[SCAN+rVV10] Ag2CdSnSe4 (Ama2, No. 40): calculated band gap = 0.00 eV
[PBEsol] LiTiPO (Pmma): ΔHf = -1.72 eV atom⁻¹
[WC] MnPt2Sb (Fm-3m, No. 225): magnetic moment = 1.06 μB per atom
[HSE06] CaIrO3 (P6322, No. 182), (0001) plane strained biaxially by +1.5%, remaining dimensions unchanged: mean density of states in a window of roughly ±0.2 eV centred on EF = 0.393 states/eV per atom, total energy per atom referenced to zero strain = 4.265 meV per atom, average in-plane stress (tensile positive) = 3.247 GPa
[PBEsol] Mn3FeZn2Al2 (Fmmm): mean density of states in a window of roughly ±0.2 eV centred on EF = 0.580 states/eV per atom, spin polarization near the Fermi level = -38.30 %, isotropic shear modulus μ (Hill approximation) = 78.28 GPa, VRH-averaged elastic modulus E = 198.3 GPa, largest local magnetic moment (spin contribution) = 2.586 Bohr magnetons, ν (Hill average) = 0.267
[PBEsol] Ni6SiGe (R-3m, No. 166), +1.5% axial strain in the [0001] direction: volume = 10.8 Å3/atom
[TM] CrSi (P212121): mean density of states in a window of roughly ±0.2 eV centred on EF = 1.031 states/eV per atom
[PBEsol] Ca2IrPdZn (Imm2, No. 44): mean density of states in a window of roughly ±0.2 eV centred on EF = 0.367 states/eV per atom
[PBEsol] Na4HgP2 (R-3m, No. 166), -1.5% axial strain in the [0001] direction: calculated lowest direct band-gap energy E_dir = 1.180 eV
[sX-LDA] NaLiSc2S4 (P3m1, No. 156): calculated lowest direct band-gap energy E_dir = 3.190 eV
[SCAN0] RbCrSe2 (R-3m, No. 166), parallel magnetic moments: magnetic moment = 0.75 μB per atom
[LDA] LiCu2AgZrSe4 (P-42m, No. 111): calculated lowest direct band-gap energy E_dir = 1.301 eV